First-principles data

Formula, Symmetry, System, Functional, Compression modulus [GPa], measured
palladium, Fd-3m, -, r²SCAN, 164, "Pd (fcc, Fm-3m): bulk modulus = 180.8 GPa"
ordered TlBr0.5I0.5, P4/mmm, -, PBE, 18, -
caesium lead triiodide, Pm-3m, -, r2SCAN+D3(BJ), 18, "CsPbI3 (orthorhombic Pnma): bulk modulus = 27.7 GPa (298 K, synchrotron XRD)"
AgCd2CCl, Imma, Ima2 order, PBE, 69, -
wurtzite BP, P63mc, -, MACE-MPA-0 (machine-learned potential), 146, BP (F-43m): bulk modulus = 173 GPa
B2 ScPt, Pm-3m, -, rev-vdW-DF2, 147, -
Ag2MgGeS4, Aem2, -, MACE-MPA-0+D3(BJ) (machine-learned potential), 59, -
half-Heusler TaFeSb, -, -, SevenNet-l3i5 (machine-learned potential), 179, -
In2GeSiO7, Cm, -, SevenNet-0 (machine-learned potential), 134, -
Mg2PI, R3m, -, vdW-DF2, 22, -
Hg4SSeTe2, P3m1, -, Stillinger-Weber (force field), 49, -
Ru2AsSi, Fm-3m, -, PBE, 223, -
CuTaO3, R-3c, -, SevenNet-l3i5+D3(BJ) (machine-learned potential), 220, -
cubic strontium titanium trioxide, Pm-3m, -, PBE, 170, bulk modulus = 179 GPa
PbGe, F-43m, on the lattice of SnGe, rev-vdW-DF2, 57, -
TaRu3, Pm-3m, -, r²SCAN, 293, -
LuNbC2, R-3m, -, MACE-MPA-0 (machine-learned potential), 220, -
Ga2Al3As4Sb, R3m, -, PET-OMat-S (machine-learned potential), 59, -
ThPt2, Fd-3m, -, r²SCAN, 185, -
Al3P2As, I-4m2, on the lattice of Ga3P2As, GFN1-xTB (tight binding), 49, -
Zn4S2TeSe, P-4m2, -, PET-OMat-S (machine-learned potential), 57, -
Mg2MoB6, P6/mmm, -, PET-OMat-S (machine-learned potential), 187, -
SrPbNb2O6, P4/mmm, -, MACE-MPA-0 (machine-learned potential), 172, -
Y2Re4GaGeC2, Amm2, -, PET-OMat-S (machine-learned potential), 185, -